* Ca$_2$AsH (P4/mmm, tetragonal): DFT-PBEsol theoretical occupied-unoccupied gap 0.000 eV, theoretical widest DOS gap near the Fermi level E$_F$ 0.216 eV
* GeSi$_5$ (I$\bar{4}$m2, tetragonal), B$_{\mathrm{Si}}$ (site 1 of 3), 1/25 substitution: DFT (LDA) theoretical occupied-unoccupied gap 0.000 eV
* AsFe$_2$SbO$_6$ (R3m, rhombohedral), V$_{\mathrm{Fe}}^{0}$ (6-fold site), 30-site supercell: DFT-PBE (remark: doubtful: the moment doesn't fit the electron count, so bands are partly filled on this k-mesh) theoretical occupied-unoccupied gap 0.000 eV
* HfZrSe4 (P-3m1), Nb substituting for Hf, under +1.5% of biaxial strain in the (0001) plane, 1 in 4: HSEsol theoretical occupied-unoccupied gap 0.000 eV, total magnetic moment per cell 1.005 μB, maximum spin magnetic moment on a single atom 0.645 μB
* hexagonal BiNa$_3$ (P6$_3$/mmc, hexagonal), V$_{\mathrm{Na}}^{0}$ (9-fold site), 24-site supercell: DFT-PBEsol (remark: doubtful: the moment doesn't fit the electron count, so bands are partly filled on this k-mesh) theoretical occupied-unoccupied gap 0.000 eV
* CaPtO3 (Cmcm), neutral O vacancy (4-fold site), 30-atom cell: vdW-DF-cx theoretical occupied-unoccupied gap 0.187 eV
* SnPtS4 (P3m1), N substituting for S (site 2 of 4), 25% N: HSEsol theoretical occupied-unoccupied gap 0.000 eV
* Sc$_3$Y$_2$N$_5$ (Immm, orthorhombic), C$_{\mathrm{N}}$ (site 1 of 3), doped with 20% carbon: DFT-PBE theoretical occupied-unoccupied gap 0.000 eV
* InMo$_3$Se$_3$ (P6$_3$/m, hexagonal), Cl$_{\mathrm{Se}}$, doped with 16.7% chlorine: DFT (LDA) theoretical occupied-unoccupied gap 0.000 eV
* ordered Sn$_{0.5}$Ge$_{0.5}$S$_{0.5}$Se$_{0.5}$ (R3m, rhombohedral), V$_{\mathrm{Ge}}^{0}$, 28-site supercell: DFT (LDA) theoretical occupied-unoccupied gap 0.000 eV
* ordered SnS$_{1.5}$Se$_{0.5}$ (P$\bar{1}$, triclinic), Se$_{\mathrm{i}}^{0}$, 24-site supercell: HSE03 theoretical occupied-unoccupied gap 0.117 eV
* ordered WS$_{0.5}$Se$_{0.5}$Te (P3m1, trigonal), H$_{\mathrm{i}}^{0}$, 24-site supercell: LAK theoretical occupied-unoccupied gap 0.000 eV
* CrVMgO$_4$ (Imma, orthorhombic), Pb$_{\mathrm{V}}$, 1/4 substitution: DFT-PBEsol (remark: doubtful: the moment doesn't fit the electron count, so bands are partly filled on this k-mesh) theoretical occupied-unoccupied gap 0.000 eV
* KPd2O3 (R-3m), Sr substituting for K, 1 in 8: DFT-r2SCAN (remark: doubtful) theoretical occupied-unoccupied gap 0.089 eV
* ordered Si$_{0.5}$Sn$_{0.5}$ (Imm2, orthorhombic), V$_{\mathrm{Sn}}^{0}$ (site 3 of 3), 30-site supercell: DFT-r2SCAN theoretical occupied-unoccupied gap 0.000 eV
* ordered CdSn$_{0.5}$Ge$_{0.5}$O$_3$ (R3, rhombohedral), Bi$_{\mathrm{Ge}}$, 1/4 substitution: DFT (LDA) theoretical occupied-unoccupied gap 0.000 eV
* 2H-MoSe2 (P63/mmc), Bi substituting for Mo, under +3% of biaxial strain in the (0001) plane, 1 in 8: DFT (LDA) theoretical occupied-unoccupied gap 0.000 eV
* MoSeS (P$\bar{3}$m1, trigonal), As$_{\mathrm{S}}$ (site 1 of 2), 1/12 substitution: PBE+D3(BJ) theoretical occupied-unoccupied gap 0.000 eV
* ordered SnS$_{1.25}$Se$_{0.75}$ (Cm, monoclinic), V$_{\mathrm{S}}^{0}$ (site 2 of 4), 24-site supercell: DFT-PBEsol theoretical occupied-unoccupied gap 0.000 eV
* cubic SrSi$_2$: DFT-r2SCAN theoretical occupied-unoccupied gap 0.000 eV
* ZnCd$_5$S$_2$Se$_4$ (P3m1, trigonal), Se$_{\mathrm{S}}^{0}$ (site 2 of 2), 36-site supercell: DFT-PBEsol (remark: doubtful) theoretical occupied-unoccupied gap 0.597 eV
* GaIn$_2$SbAs$_2$ (P3m1, trigonal): AM05+U theoretical occupied-unoccupied gap 0.000 eV
* Sn2Ge3Si3 (P3m1): r2SCAN+D3(BJ) theoretical occupied-unoccupied gap 0.000 eV
* Mo2S3Te (P3m1), neutral S interstitial, 24-atom cell: DFT-r2SCAN theoretical occupied-unoccupied gap 0.000 eV
* GeYSbTe4, As substituting for Te (next to 3 Ge and 3 Sb) in a sheet, 1 in 16: DFT-PBE theoretical occupied-unoccupied gap 0.000 eV
* ordered Bi$_2$Se$_{1.5}$Te$_{1.5}$ (Cm, monoclinic): DFT (LDA) theoretical occupied-unoccupied gap 0.109 eV
* ordered Si$_{0.125}$Ge$_{0.875}$ (P3m1, trigonal), As$_{\mathrm{Si}}$, 1/4 substitution: AM05 theoretical occupied-unoccupied gap 0.000 eV
* Ge$_5$Si (P3m1, trigonal), Ge$_{\mathrm{Si}}^{0}$, 24-site supercell: DFT-PBEsol theoretical occupied-unoccupied gap 0.157 eV
* CdCr2Se4 (I41/amd), Pb substituting for Cr, 1 in 8: WC theoretical occupied-unoccupied gap 0.000 eV
* SiGe$_{11}$ (P3m1, trigonal): HSE06@PBE theoretical occupied-unoccupied gap 0.000 eV
* PdTe$_2$ (Pa$\bar{3}$, cubic), Pt$_{\mathrm{Pd}}$, 1/8 substitution: DFT-PBEsol (remark: doubtful) theoretical occupied-unoccupied gap 0.070 eV
* SnSi5 (Fmm2), Ge substituting for Si (site 6 of 7), 1 in 30: DFT-PBEsol (remark: doubtful) theoretical occupied-unoccupied gap 0.085 eV